Calculated properties

SrCuPb (P6_3/mmc) (lattice fixed to that of SrCuGe) was studied in DFT (PBEsol), where its mean distance to the nearest neighbour equals 2.699 Å and its mean distance from the Pb site to its 3 nearest neighbours equals 2.390 Å.

B1 AlN (+1.5% [001] uniaxial strain) was studied in DFT (r2SCAN), where its hole mass (harmonic mean over directions) equals 0.603 m_e, its energy relative to the unstrained cell equals 1.990 meV/atom and its uniaxial stress, positive in tension equals 5.187 GPa.

Within DFT (r2SCAN), Sr3Mg2P4 (C2/m) (ε_biax = +1% in the (100) plane) (remark: doubtful: the gap is so narrow that the bands may be crossed or inverted) is found to have a computed band gap of 0.10 eV.

Within DFT (PBEsol), AgAu2In (Cmc2_1) (remark: without LO-TO splitting) is found to have a highest zone-center phonon frequency of 162 cm⁻¹.

Within SevenNet-0 (machine-learned potential), Sn2TeO5 (P-421c) is found to have an elastic constant C44 of 11.45 GPa, a Poisson's ratio (Hill average) of 0.187, a longitudinal speed of sound in a polycrystal of 2.367 km/s, a transverse speed of sound in a polycrystal of 1.469 km/s and an elastic Debye temperature of 184.2 K.

Within vdW-DF2, V2AlC MAX phase (ε_biax = -0.8% in the (11-20) plane) is found to have a density of states within about 0.2 eV of the Fermi level of 0.624 states/eV per atom, an energy relative to the unstrained cell of 1.778 meV/atom and a mean in-plane stress, positive in tension of -2.738 GPa.

Pb3SnSe3Te (Amm2) (ε_biax = -2% in the (001) plane) was studied in DFT-LDA, where its energy relative to the unstrained cell equals 8.251 meV/atom and its mean in-plane stress, positive in tension equals -2.292 GPa.

Within hybrid DFT (HSE06), BePbHgSe3 (Cm) is found to have a computed band gap of 1.74 eV.

Within hybrid DFT (HSE06), ilmenite CdSnO3 (R-3) (remark: doubtful) is found to have a hole mass (harmonic mean over directions) of 2.566 m_e.

AgCu8In3 (R3m) was studied in BEEF-vdW (remark: doubtful: it includes the strain energy of another functional's geometry), where its formation energy equals 0.03 eV per atom.

CaPb2Te3 (I4/mmm) was studied in optB88-vdW, where its volume equals 34.3 Å³ per atom.

Ni2SiS4 (Fd-3m) was studied in PBEsol+SOC, where its density of states within about 0.4 eV of the Fermi level equals 0.729 states/eV per atom.

ZrNb2Si2C5 (P3m1) (P3m1 configuration, 30% heteroatomic pairs) was studied in BEEF-vdW (remark: doubtful: it includes the strain energy of another functional's geometry), where its formation energy equals 0.01 eV per atom.

Within hybrid DFT (HSE06), Sr2RhCdN (P4/mmm) (-1% [001] uniaxial strain) is found to have a computed band gap of 0.00 eV.

CaIn2 (P63/mmc) was studied in DFT (r2SCAN), where its lattice constant a equals 4.904 Å, its lattice constant c equals 7.811 Å, its density equals 5.506 g/cm³, its mean distance to the nearest neighbour equals 3.035 Å, its shortest distance from Ca to its first shell of neighbours equals 3.235 Å and its longest distance from Ca to its first shell of neighbours equals 3.906 Å. Measurements on CaIn2 (P63/mmc) find a = 4.895, c = 7.75 Å (CaIn2 type).

ScGaN2 (R-3m) (on the lattice of InGaN2) was studied in WC, where its computed smallest direct gap equals 2.350 eV.